Computed values

Within r2SCAN+rVV10, monoclinic Sb<sub>10</sub>F<sub>29</sub> in Cm, No. 8 is found to have an E<sub>f</sub> of -2.47 eV/atom.
rhombohedral MgBe<sub>10</sub>C<sub>4</sub>N<sub>2</sub> in R-3m, No. 166 was studied in r2SCANh, where its E<sub>f</sub> equals -0.56 eV/atom.
cubic Ca<sub>2</sub>As<sub>7</sub>I in P2<sub>1</sub>3, No. 198 was studied in r2SCAN, where its total magnetic moment per atom equals 0.00 μB per atom.
trigonal Sc<sub>9</sub>B<sub>6</sub>N<sub>4</sub>H<sub>4</sub> in P3m1, No. 156 was studied in r2SCAN, where its bulk modulus K equals 158 GPa.
hexagonal Hf<sub>5</sub>Ge<sub>3</sub> in P6<sub>3</sub>/mcm, No. 193 was studied in r2SCAN, where its elastic shear modulus equals 83 GPa and its modulus of elasticity in tension equals 208 GPa.
monoclinic Hf<sub>2</sub>Te in C2/m, No. 12 was studied in r2SCAN, where its E<sub>f</sub> equals -0.56 eV/atom.
Within r2SCAN+D4, rhombohedral AlGeTe in R-3m, No. 166 is found to have an elastic shear modulus of 20 GPa and a modulus of elasticity in tension of 48 GPa.
Within G0W0 with spin-orbit coupling, cubic lithium indium selenide in Fd-3m, No. 227 is found to have a calculated energy band gap of 1.97 eV. Experiment gives LiInSe2 (Pna21) a band gap of 2.86 eV.